{"formula": "InGaZnO4 in the amorphous state", "case": "O atom (bonded to 1 In, 1 Ga and 1 Zn; 3.29 Å from the defect) at an O vacancy (charge +2; the missing O was bonded to 1 In, 1 Ga and 2 Zn; nearest metals Zn at 1.9 Å, Ga at 2.4 Å, Zn at 2.5 Å, In at 2.6 Å and Ga at 3.4 Å)", "xc": "LAK on r²SCAN geometries", "remark": "such values missed their lab check; a learned potential made the glass; includes a lasting rearrangement of the glass", "quadrupole coupling C_Q of ¹⁷O [MHz]": 3.60}